Simulation summary

| Formula | System | Method | Remark | Result |
|---|---|---|---|---|
| chlorine-terminated Si(001)-2×1 surface with SB steps in the rebonded configuration | reaction PH3(g) + Cl* → PH2* + HCl(g) (exchange with a surface group; the two bonds swap partners) at a surface Si atom that is rebonded to a step, 4.73 nm² cell | rev-vdW-DF2//r²SCAN+rVV10 | not checked against measurements; a higher saddle may lie on the way; the saddle covers only a later part of the step; the saddle covers only part of the step | backward barrier from the adsorbed products 0.09 eV |
| O vacancy near the GeO2/Ge(001) interface (model 2) | 1.5 Å into the Ge from interface 1, total charge +1, reaction: Ge-H-Ge → Ge-Ge + H on a nearby anion | HISS | one path at one site in one model; the products have a lower arrangement; not checked against measurements | reverse barrier 1.76 eV; reaction energy ΔE_r (E_FS − E_IS) -0.72 eV |
| F-covered bixbyite In2O3(111) with 3.4 F atoms per nm² | ligand transfer F* + Al(CH3)3 → CH3* + AlF(CH3)2, which hands CH3 to a top In atom (originally bonded to 3 O and 3 F; already with 2 CH3 in place of as many F; already 2.7 Å from its original site), 1.78 nm² cell | rev-vdW-DF2//r²SCAN+rVV10 | r2SCAN+rVV10 missed its lab check on barriers; a higher saddle may lie on the way; other bonds change too | backward barrier from the adsorbed product state 2.12 eV |
| O vacancy near the SiO2/polar-GaN interfaces | 1.1 Å into the amorphous SiO2 from interface 2, the N face, (000-1), of GaN against SiO2, total charge 0, reaction: Si-Si + H2O → Si-OH + H-Si | RPBE | one path at one site in one model; an end point may not be fully relaxed; the path dips below its end; not checked against measurements | reverse barrier 1.30 eV; reaction energy ΔE_r (E_FS − E_IS) 0.81 eV |
| Si_2O≡Si• defect near the interface of the La-doped HfO2/SiO2/Si(001) stack | 0.5 Å into the Si from interface 1, the upper (001) face of Si against SiO2, total charge +1, reaction: Si-H → bare Si + H in a nearby bond | HISS | one path at one site in one model; the same calculation in HSE06 missed its lab check | reverse barrier 0.68 eV |
| Ge(100)-(2×1), with one H on each dimer atom | etch step (*Ge)Ge(OH)3 + H2O(g) → *GeH + Ge(OH)4(g) (H2O breaking the last Ge-Ge back bond; once the site has reacted with 2 H2O), 1.28 nm² cell | r²SCAN+rVV10 | this method missed its lab check on barriers; may include the relief of strain in an etched pit | backward barrier from the surface-bound products 1.38 eV |
| bare (0001) face of alpha-phase Al2O3 | ligand transfer O* + BF3 → O-BF2* + F*, which hands F to a top Al atom (originally bonded to 3 O), 1.37 nm² cell | rev-vdW-DF2//r²SCAN+rVV10 | not checked against measurements; other bonds change too | reverse barrier 0.85 eV |
| silicon dangling bond back-bonded to three oxygen atoms near the interface of SiO2 with Si0.75Ge0.25(110) coherently strained to Si | 4.3 Å into the amorphous SiO2 from interface 2, total charge 0, reaction: Si-H + HF → Si-F + H2 | HSE06 | one path at one site in one model; the products have a lower arrangement; not checked against measurements | reverse barrier 2.45 eV; reaction energy ΔE_r (E_FS − E_IS) -0.74 eV |